compound & space group & case & theory & remark & E_surf [J m-2] \\
\hline
rhombohedral CdAlSbSe(01-18) slab & R3m, no. 160 & - & DFT (r2SCAN) & - & 0.52 \\
rhombohedral LiFe₆Ge₄(10-11) slab & R-3m, no. 166 & - & DFT (r2SCAN) & - & 1.32 \\
cubic Sr₅Rh₆O₁₈(100) slab & Im-3, no. 204 & - & DFT (r2SCAN) & perhaps lowered by a distortion & 0.89 \\
AlB2-type titanium diboride(10-12) slab & P6/mmm, no. 191 & - & DFT (r2SCAN) & - & 3.91 \\
Pr2Pt4Al3 & Cmce & (010) surface & DFT (r2SCAN) & - & 1.26 \\
tetragonal Ba₅GeBr₄(231) slab & I4/m, no. 87 & - & DFT (r2SCAN) & - & 0.36 \\
orthorhombic NaY(SeO₃)₂(100) slab & Pna2₁, no. 33 & - & DFT (r2SCAN) & - & 0.40 \\
tetragonal Nb₅W₃(110) slab & P4/mmm, no. 123 & - & DFT (r2SCAN) & - & 2.68 \\
B2 NiSi & Pm-3m & (221) surface, no spin & DFT (r2SCAN) & - & 0.53 \\
MnCo3Ge2 & P-3m1 & (10-14) surface & DFT (r2SCAN) & - & 1.56 \\
Ta5W & C2/m & (20-1) surface & r2SCAN+rVV10 & - & 3.06 \\
orthorhombic silver metasilicate(011) slab & P2₁2₁2₁, no. 19 & - & DFT (r2SCAN) & - & 0.69 \\
MoSi2-type Hf₂Cu(116) slab & I4/mmm, no. 139 & - & DFT (r2SCAN) & - & 2.17 \\
monoclinic Zr₂RuGa₃(10-1) slab & Pm, no. 6 & - & DFT (r2SCAN) & - & 1.61 \\
triclinic Ag₃Au₂(02-1) slab & P-1, no. 2 & - & DFT (r2SCAN) & - & 0.92 \\
cubic Tm₄RhAg(331) slab & F-43m, no. 216 & - & DFT (r2SCAN) & - & 1.23 \\